DFT results

beta-Si3N4, Na at the Si position (Na(Si)) | DD-RSH-CAM | charge-state transition level (−1/0) referenced to the VBM: 1.81 eV | charge-state transition level (−1/0) under the CBM: 5.10 eV | charge-state transition level (−2/−1) referenced to the VBM: 2.57 eV | charge-state transition level (−2/−1) under the CBM: 4.35 eV | charge-state transition level (−3/−2) referenced to the VBM: 3.07 eV | charge-state transition level (−3/−2) under the CBM: 3.84 eV
HoTaO4 (C2/c), O vacancy, site 8f at 0.24 0.47 0.21 | HSE06 (remark: 4f levels left out) | charge-state transition level (+1/+2) referenced to the VBM: 3.56 eV | charge-state transition level (+1/+2) under the CBM: 2.15 eV | charge-state transition level (0/+1) referenced to the VBM: 3.86 eV | charge-state transition level (0/+1) under the CBM: 1.86 eV | charge-state transition level (−1/0) referenced to the VBM: 5.18 eV | charge-state transition level (−1/0) under the CBM: 0.54 eV